{"compound": "wurtzite GaN", "space_group": "P63mc", "system": "Cd on Ga's site next to Zn on Ga's site, charge -1, spin 1/2, about C1 symmetry, nucleus: Ga with 4 N at 1.92 to 1.95 Å, 1.92 Å from the atom with the most spin", "method": "r²SCAN on HSE06 geometries", "C_Q(⁶⁹Ga) [MHz]": 5.03, "atomic spin population (Voronoi partitioning) [electrons]": -0.003}